Simulation summary

A neutral Sb atom on Si's site in clean Si(001)-(2×1) surface with Sb as the topmost atomic layer (2.36 nm² cell) was studied in r2SCAN+rVV10 (remark: this method missed its lab check), where its segregation energy from the ninth atomic layer to the second atomic layer (negative if favourable) equals -0.20 eV, its segregation energy from the ninth atomic layer to the third atomic layer (between the dimer rows) (negative if favourable) equals -0.04 eV, its segregation energy from the ninth atomic layer to the fourth atomic layer (between the dimer rows) (negative if favourable) equals -0.06 eV, its segregation energy from the ninth atomic layer to the fourth atomic layer (under a dimer row) (negative if favourable) equals 0.09 eV and its segregation energy from the ninth atomic layer to the sixth atomic layer (negative if favourable) equals -0.01 eV. Within HSE06-D3(BJ)//r2SCAN+rVV10, a neutral S atom on Si's site in chlorine-passivated silicon (001) surface with 2×1 periodicity (2.36 nm² cell) (remark: r2SCAN+rVV10 missed its lab check; its electronic state is in doubt; the dopant has lost some of that site's bonds) is found to have a segregation energy from the ninth atomic layer to the second atomic layer (negative if favourable) of -0.47 eV.